According to r²SCAN, RuSi in Pm-3m (in compression along [111], other stresses relaxed) (remark: past the first instability in r2SCAN) has a true compressive stress at 12% compression of 75.8 GPa, a true compressive stress at 14% compression of 102.1 GPa, a true compressive stress at 16% compression of 133.1 GPa, a true compressive stress at 18% compression of 169.1 GPa, a true compressive stress at 20% compression of 210.0 GPa and a true compressive stress at 22% compression of 254.2 GPa.

According to PBEsol, SiC in F-43m (under uniaxial compression along [111], all other stress components relaxed) has a true compressive stress at 24% compression of 114.5 GPa and a true compressive stress at 26% compression of 111.5 GPa.

At the RPBE level, TaAl3 in I4/mmm (D022 structure, in compression along [001], other stresses relaxed) shows a true compressive stress at 12% compression of 30.7 GPa, a true compressive stress at 14% compression of 31.6 GPa, a true compressive stress at 15% compression of 30.8 GPa and a true compressive stress at 16% compression of 29.6 GPa.